[PBEsol] hydroxylated m-HfO2(-111) (2.3 terminal OH and 2.3 μ-OH per nm²), band of the O-Si stretch of SiH bonded to Hf and two O (one mode per cell) at the reacting site after the step O-H* + SiH3(NSi2H6) → O-SiH3* + disilazane, cell area 1.3 nm² (remark: the product may have lower forms): ⟨d⟩ of the stretching bonds = 1.717 Å
[r²SCAN+rVV10] NO on Si-CH3-terminated α-cristobalite SiO2(101) (4.9 Si-CH3 per nm²), coverage 0.61 per nm², reacted: CH3NO (with CH3 from the surface, on Si) (remark: not checked against measurements; other products may be lower): E_ads for reactive adsorption from the gas phase (negative if exothermic) = -0.81 eV
[PBEsol on rescaled r²SCAN geometries] Cu (#225), cleavage along a (100) plane doped with Te at Cu sites, tellurium sheet concentration 3.92/nm², equivalent to 1 in every 4 primitive planar cells, neutral supercell, split at an interlayer distance of 1.79 Å (remark: not checked against measurements): relaxed cleavage energy (sum over both faces) = 2.11 J m-2
[r²SCAN + transition-state theory] low-density a-InGaZnO4 (5.24 g/cm³) with interstitial H, N = 168 atoms, sample 6 (remark: a learned potential made the glass; the activation energy is too high, to judge by measurements): defect diffusivity at 100 °C in charge state +1, as log10(D in cm²/s) = -20.9